We ran PBEsol on r²SCAN geometries on interstitial Li in amorphous GeO₂ (q = +1, mean over supercells) (remark: not checked against measurements; a learned potential made the glass) and found that its effective migration barrier over 10 Å, measured from the lowest site is 0.73 eV.
When a free-standing (100) film of 6 cation layers cut from β (C2/m) Ga2O3 (indexed on a 12.2 × 3.0 × 5.8 Å cell, 2×1 cell, with 1 × (O added as a peroxide) on each face per 35 Å² cell) is calculated with r²SCAN+rVV10 (remark: not checked against measurements), the average bond length d_avg of surface O coordinated to 3 metal atoms is 1.91 Å, the average Bader charge on surface O atoms bonded to 3 cations is -1.27 e, the mean bond length of peroxide O bound to 1 cation (at the surface) is 1.90 Å, the mean Bader charge of peroxide O bound to 1 cation (at the surface) is -0.64 e, the mean bond length of peroxide O bound to 2 cations (at the surface) is 1.95 Å and the mean Bader charge of peroxide O bound to 2 cations (at the surface) is -0.73 e.
We ran DFT-r2SCAN on a C dangling bond (backed by three Si) with added OH near the interface of SiO2 on the polar faces of 4H-SiC (0.9 Å into the 4H-SiC from interface 2, the C face, (000-1), of 4H-SiC against SiO2) (remark: one site in one model; shallow levels aren't counted; a lower structure may be missing) and found that its equilibrium defect charge for any Fermi-level position in the band gap of 4H-SiC is 0.00 e.
We ran ωB97M-V//r²SCAN+rVV10 on the etch reaction ZnF2(s) + 2 HBr(g) → ZnBr2(g) + 2 HF(g) of ZnF₂ in its bulk form (P42/mnm) (remark: only r2SCAN+rVV10 has a lab check's verdict) and found that its ΔE_rxn per atom removed (overall reaction) is 1.02 eV.
When MoO2Cl2 adsorbed on a full inhibitor layer of butyltrihydroxysilane (bound by Si(nBu)(OH)3 → SiC4H11O3* + ½ H2; 5.6 per nm²) on clean (100) surface of TiN (1.78 nm² slab cell, gas phase at 10 Pa) is calculated with transition-state theory on r²SCAN+rVV10 (remark: not checked against measurements; with estimated vibrations), the log10(equilibrium coverage) of the molecularly adsorbed species at 400 °C, as a fraction of sites and with reactions neglected is -10.4.
When a Cl atom (bonded to Hf of the surface) of reacted MoO2Cl2 (split into ClMoO2 (on Hf and O) and Cl (on Hf)) on clean m-HfO₂(001) (surface coverage 0.95 nm⁻²) is calculated with HSE06 ΔSCF on r²SCAN+rVV10 geometries (remark: not checked against measurements; the surface is metastable, as it has a lower form; other products may be lower), the Cl 2p3/2 CLS vs. Mo-bonded Cl in gas-phase MoO₂Cl₂ is -3.06 eV.
We ran HSE06 ΔSCF on r²SCAN geometries on the vacancy-vacancy pair (V_O–V_O) in cuprite (cuprous oxide) (charge 0, atom: O with 4 Cu at 1.86 to 1.96 Å, 3.4 Å from the defect) (remark: such values missed their lab check) and found that its O 1s core-level binding energy shift from the defect-free crystal is -0.37 eV.
We ran one-shot HSE06 on r²SCAN+rVV10 orbitals and geometries on an unsupported 6-cation-layer HfO₂ (101) slab cleaved from the tetragonal P42/nmc phase (indexed on a 3.6 × 3.6 × 5.2 Å cell, bare, doped with 1 Nb for Hf and 1 N for O per 45 Å² cell, dopants in the outermost cation layer) (remark: not checked against measurements; the doped film is only metastable) and found that its solution energy (taking up monoclinic NbON and giving off monoclinic HfO2) is 0.228 eV per Nb.
When one impact of a neutral 15 eV He atom on pristine tungsten (100) surface (incident along the normal, on a line that passes 1.29 Å from W at the top and 1.64 Å from W at the top, slab at 0 K) is calculated with r²SCAN molecular dynamics (remark: one trajectory, not a mean), the final kinetic energy Ek of the atoms left behind after a 125 fs simulation is 1.17 eV, the ΔE_pot at end of run (125 fs) is 1.93 eV and the total energy absorbed by the damping that represents the bulk at the final time of 125 fs is 0.44 eV.
We ran r²SCAN+rVV10 on the etch step (*N)3Si(NH2) + H2O(g) → (*N)2Si(NH2)(OH) + *NH (H2O breaking the Si-N back bond) on amorphous Si3N4 with 4.3 NH2 and 4.3 NH per nm² (at the Si that starts bonded to N at 1.73, N at 1.73, N at 1.79 and N at 1.79 Å, whose 1.79 Å bond breaks, 1.16 nm² cell) (remark: one patch of a glass that a learned potential made; one site of one small amorphous model; the surface is metastable, as it has a lower form) and found that its change in zero-point energy from the adsorbed reactant to the transition state is -0.09 eV, its zero-point energy difference, transition state minus isolated reactants is 0.03 eV and its ZPE(adsorbed reactant state) − ZPE(separated reactants) is 0.12 eV.
We ran HSE06 ΔSCF on r²SCAN geometries on a Zn atom (with a share of the trapped electrons; neighbours O at 1.97, 2.04 and 2.05 Å; nearest metal In at 2.73 Å; 5.01 Å from the defect) at interstitial H (charge -1; as a hydroxyl; nearest metals Zn at 2.3 Å, In at 2.6 Å, In at 2.8 Å, Zn at 2.9 Å and In at 2.9 Å) in amorphous indium gallium zinc oxide with an atomic ratio of In:Ga:Zn = 5:1:6 (remark: not checked against measurements; a learned potential made the glass; it may ionize in a larger cell; metals trap two of the electrons, and in HSE06 such forms are almost never as stable as charge +1; without the cell's charged background, about 0.2 eV higher per unit of positive charge) and found that its Zn 2p core-level binding energy shift relative to the Zn average in the defect-free film is -0.33 eV.
When dissociative electron attachment to gas-phase ICl₃ yielding Cl⁻ and ICl₂ is calculated with CCSD(T)//ωB97X-D3(BJ) (remark: not checked against measurements), the thermodynamic threshold (T = 0 K) is -1.91 eV.
When initially bare rutile SnO2(110), after replacing 1.6 O per nm² by 2 Cl each (1.29 nm² cell) is calculated with r²SCAN+rVV10 (remark: sensitive to the slab's thickness), the Bader charge state (average net charge) of newly added Cl attached to 2 Sn is -0.55 e and the mean Cl-Sn bond distance for added Cl coordinated to 2 Sn is 2.487 Å.
We ran r²SCAN+rVV10 on the reaction F* + BF2* → BF3 (ligand's removal by a reducing agent's fragment; following BF3 → BF2* + F*; the grafted B is bonded to two Rh of the surface) on clean rhodium (111) surface (0.99 nm² surface cell) (remark: r2SCAN+rVV10's magnetism here may be an artefact) and found that its ZPVE correction to the activation barrier is 0.01 eV and its ZPE(separated products) − ZPE(initial state) is 0.06 eV.
We ran HSE06 (partly with r²SCAN force constants) + T-matrix and Boltzmann transport on Co replacing Al in sapphire (alumina) (uncharged defects at 1E20/cm3, mean over crystal directions) (remark: the same calculation in r2SCAN missed its lab check) and found that its lattice thermal conductivity at 300 K with defect scattering from the mass difference only is 34.1 W/m-K and its LTC at 300 K with the defect modelled solely by changes in interatomic force constants is 36.3 W/m-K.
When the metal atom (of those within 4 Å) whose 1s level changes most at an O vacancy (charge +2) in amorphous InGaZnO4 (cooled at 3 K/ps) is calculated with LAK ΔSCF on r²SCAN geometries (remark: not checked against measurements; a learned potential made the glass; without the cell's charged background, about 0.2 eV higher per unit of positive charge; some sites include a lasting rearrangement of the glass), the minimum Zn 2p core-level shift (CLS) across 11 Zn sites, referenced to the mean Zn binding energy in the defect-free film is 0.26 eV, the Zn 2p core-level binding energy shift relative to the Zn average in the defect-free film (maximum over 11 sites where the atom is Zn) is 1.20 eV, the Zn 2p core-level shift (CLS) averaged over the 4 sites with 3 O as bonded neighbours and referenced to the mean Zn binding energy in the defect-free film is 1.01 eV and the Zn 2p core-level shift (CLS) averaged over the 7 sites with 4 O as bonded neighbours and referenced to the mean Zn binding energy in the defect-free film is 0.59 eV.
When the vacancy-Cu pair (V_O–Cu_Zn) in zinc oxide (minimum-energy configuration at every charge state) is calculated with DFT-HSE06 (remark: not checked against measurements), the lowest eigenvalue of the elastic dipole tensor in charge state +1, with the Fermi level at the VBM (positive for lattice expansion) is 8.3 eV, the intermediate principal component of the defect elastic dipole in charge state +1, Fermi energy at the valence-band maximum, positive for a defect that expands the host is 10.5 eV and the P1 in the +1 charge state for EF = Ev (elastic dipole principal values ordered P1 ≥ P2 ≥ P3, positive for dilatation of the crystal) is 12.2 eV.
When the aqueous cleavage of the Si-F bond of Si(OSiH3)2(OH)-F (a cluster model of fluorinated SiO2) by OH⁻ (3 further explicit waters, etchant at 1 mol/L, associative path) is calculated with DLPNO-CCSD(T)/CBS//B3LYP-D4 plus ωB97M-V/SMD solvation (remark: this method missed its lab check), the Gibbs free energy of the reactant complex relative to the separated reactants at 25 °C is -28.9 kJ/mol, the Gibbs energy change at 25 °C on going from the separated reactants to transition state 1 (Si-O formation accompanied by 2 H transfers) is 41.6 kJ/mol, the relative Gibbs energy of the intermediate adduct (25 °C, separated reactants taken as zero) is -22.3 kJ/mol, the Gibbs free energy of TS2 (Si–F bond cleavage) relative to the separated reactants at 25 °C is -9.0 kJ/mol and the ΔG(separated reactants → product complex) at 25 °C is -26.4 kJ/mol.
When Cu₄MgY (F-43m, no. 216) is calculated with DFT-r2SCAN (remark: not checked against measurements), the ρ₀λ figure of merit in the constant-mean-free-path approximation is 13.2 ×10⁻¹⁶ Ω m².
We ran binary-encounter-Bethe (BEB) theory on Hartree-Fock orbitals with an ωB97M-V threshold on gaseous SiHBr2I (name: dibromoiodosilane) (remark: not checked against measurements) and found that its total electron-impact ionization cross section at 10 eV is 0.00975 Å², its total electron-impact ionization cross section at 12 eV is 0.729 Å², its total electron-impact ionization cross section at 15 eV is 3.27 Å², its total electron-impact ionization cross section at 20 eV is 7.48 Å², its total electron-impact ionization cross section at 30 eV is 12.4 Å² and its total electron-impact ionization cross section at 50 eV is 15.5 Å².
We ran DFT-r2SCAN on wurtzite AlN with Y on 25% of the cation sites, with the dopants confined to every second basal plane (stress-free, Al36Y12N48 cell, single domain) (remark: the same calculation in r2SCAN+rVV10 missed its lab check) and found that its piezoelectric tensor component d33 is 7.9 pm/V, its piezoelectric tensor component d31 is -3.5 pm/V, its piezoelectric tensor component d15 is -7.5 pm/V and its effective piezoelectric coefficient d33,f of a clamped film along c is 5.02 pm/V.
We ran ωB97M-V//ωB97X-D3(BJ) on the appearance of H⁺ from gaseous TaHCl₄ under electron impact (co-products: TaCl₄ + 2 e⁻) (remark: not checked against measurements) and found that its thermodynamic threshold (T = 0 K) is 15.84 eV.
We ran r²SCAN+rVV10 on the reaction Ru(tmm)(CO)3 → C7H5O3Ru* + H* (by C-H scission; Ru(tmm)(CO)3 = tricarbonyl(trimethylenemethane)ruthenium) at a full inhibitor layer of (dimethylamino)trimethylsilane (bound by SiMe3(NMe2) → SiC5H14N* + ½ H2; 1.9 per nm²) on clean (0001) surface of ruthenium (1.57 nm² supercell) (remark: the inhibitors move aside, over an unknown barrier) and found that its Bader atomic charge of the Ru atom taking part in the reaction, at the transition state is 0.11 e, its Bader atomic charge of the C atom taking part in the reaction, at the transition state is -0.38 e and its Bader atomic charge of the H atom taking part in the reaction, at the transition state is -0.04 e.
We ran ωB97M-V//r²SCAN+rVV10 on Si₂Cl₆ on α-cristobalite SiO₂(101) with 4.9 single silanols per nm² (molecular adsorption, coverage 0.61 nm⁻²) (remark: the same calculation in r2SCAN+rVV10 missed its lab check) and found that its energy of adsorption, negative when adsorption is favorable is -0.66 eV.
When dissociative electron attachment to gas-phase SiF₂ClI yielding I⁻ and SiF₂Cl is calculated with ωB97M-V//ωB97X-D3(BJ) (remark: not checked against measurements), the thermodynamic threshold (T = 0 K) is 0.36 eV.
We ran ωB97M-V//ωB97X-D3(BJ) on the gas-phase protolysis SiH(CH3)3 + HCl → SiCl(CH3)3 + H2 (remark: this method missed its lab check on activation energies) and found that its ΔH‡ (298 K, singlet path, vs. separated reactants) is 123.5 kJ/mol.
We ran DFT-r2SCAN on an O atom (neighbours Ga at 1.84 Å (which has 4 O), Ga at 1.92 Å (4 O), Zn at 2.02 Å (4 O); 2.56 Å from the defect) at interstitial H (charge 0; as H on metal; nearest metals Zn at 1.7 Å, Ga at 2.5 Å, Ga at 2.8 Å, Ga at 2.9 Å and In at 2.9 Å) in amorphous In-Ga-Zn oxide (In:Ga:Zn = 1:2:1) (remark: a learned potential made the glass; this form is never the stable one in HSE06) and found that its atomic s spin population ρs in the PAW sphere is 0.003 electrons and its on-site p spin magnetisation within the PAW radius is 0.053 electrons.
When Pt replacing Al in aluminum nitride is calculated with DFT-r2SCAN, the Bader charge of the Pt atom in charge state +3 is 1.21 e, the Bader charge of the Pt atom in charge state +2 is 1.04 e, the Bader charge of the Pt atom in charge state +1 is 0.85 e, the Bader charge of the Pt atom in charge state 0 is 0.64 e, the Bader charge of the Pt atom in charge state -1 is 0.33 e and the Bader charge of the Pt atom in charge state -2 is -0.13 e.
We ran rev-vdW-DF2//r²SCAN+rVV10 on the reaction O-H* + MoO2Cl2 → O-MoO2Cl* + HCl at a full inhibitor layer of aniline (bound by aniline + OH* → C6H6N* + H2O; 2.3 per nm²), less one molecule per cell, on hydroxylated (-111) surface of monoclinic ZrO₂, with 4.5 bridging OH groups per nm² (1.33 nm² supercell) (remark: not checked against measurements) and found that its ΔE_rxn (separated reactants → separated products) is -0.67 eV.
When gaseous BMe2(StBu) (name: (tert-butanethiolato)dimethylborane) is calculated with ωB97X-D3(BJ), the q_Hirshfeld(B) is 0.12 e, the net Hirshfeld charge of each methyl (CH3) ligand is -0.06 e and the Hirshfeld charge on the tert-butanethiolato ligand is 0.00 e.
We ran r²SCAN+rVV10 on a free-standing (101) film of 3 cation layers cut from rutile (P42/mnm) GeO2 (bare) (remark: not checked against measurements; it may have no barrier to the lower form; only metastable) and found that its surface stress fxx (x along the 4.40 Å cell edge, tensile > 0) is -0.90 N/m, its in-plane surface stress normal to the 4.40 Å lattice vector (positive = tensile) is -0.45 N/m and its absolute shear surface stress along the 4.40 Å lattice vector is 0.00 N/m.
We ran DFT-HSE06 on an O vacancy (charge +1; the missing O was bonded to 2 In, 1 Ga and 1 Zn; nearest metals In at 2.0 Å, In at 2.0 Å, Ga at 2.2 Å, Zn at 2.5 Å and Zn at 3.6 Å) in amorphous In-Ga-Zn oxide (In:Ga:Zn = 1:3:2) (remark: not checked against measurements; a learned potential made the glass) and found that its energy with respect to the mean of the two adjacent charge states (positive means this state is never stable) is 0.44 eV.